We ran BEEF-vdW on the (010) surface of Cd5S3SeTe [Imm2] (4.3 Å film) and found that its conduction band minimum below the vacuum level is 4.00 eV.
We ran HSE06 hybrid DFT on antifluorite Mg2Si and found that its calculated width of the largest electronic gap close to EF is 0.571 eV and its calculated energy gap between occupied and unoccupied states is 0.571 eV. As measured, Mg2Si (Fm-3m) has a band gap of 0.77 eV (antifluorite, 0 K, indirect).
When the (010) face of MgZn3SeTe3 [Cm] (film thickness 4.3 Å) is calculated with BEEF-vdW, the ionization energy is 5.98 eV.
We ran r2SCAN meta-GGA on SiC [Cm] and found that its a is 23.03 Å, its lattice parameter b is 2.999 Å, its lattice constant c is 4.353 Å and its angle between the a and c axes of the conventional cell is 100.5 degrees.
When the (11-20) face of SrCu3 [R-3m] (film thickness 6.2 Å) is calculated with DFT (PBEsol), the surface formation energy is 1.07 J m⁻².
When a neutral Mg-on-Ge antisite in MgAl2GeN4 [Pm] (32-atom cell) is calculated with r2SCAN+D3(BJ)-ATM, the total spin moment per cell is 2 Bohr magnetons and the largest atomic spin magnetic moment is 0.731 Bohr magnetons.
When the (010) surface of Fr2Zn2Te3 [C2/m] (4.5 Å film) is calculated with r2SCAN meta-GGA (remark: doubtful: the cells may differ in a second way, such as a distortion that only some of them made, so their differences needn't come from the stated change), the conduction band minimum below the vacuum level is 1.91 eV.
We ran HSE06 hybrid DFT on a thin (001)-oriented layer of Ca4PtAu (film thickness ~11 Å, plane indexed on the ordered lattice, Eu replacing the outermost Ca atoms) and found that its calculated energy band gap is 0.00 eV.
When Al substituting for Ge (site 2 of 4) in Sn3Ge4 [R-3m] (1 in 24) is calculated with DFT (PBEsol) (remark: doubtful: it relaxed to a cell whose proportions differ from the given one's by over 8%), the ΔE_sub is 0.46 eV.
We ran SevenNet-0 (machine-learned potential) on Ta4V2MnCo5 [Amm2] and found that its bulk modulus B is 202 GPa.
We ran BEEF-vdW on Ge incorporated on the O sublattice (Ge_O) (next to 1 Sn) in Ruddlesden-Popper Ba2SnO4 [I4/mmm] (1 out of 20) (remark: doubtful) and found that its calculated width of the largest electronic gap close to EF is 0.931 eV.
We ran r2SCAN meta-GGA on the (110) face of Pt5Cu [C2/m] (film thickness 5.3 Å) and found that its average nearest-neighbour interatomic distance is 2.601 Å, its separation of the film's two opposite outermost atomic planes is 4.182 Å and its shortest interatomic distance is 2.590 Å.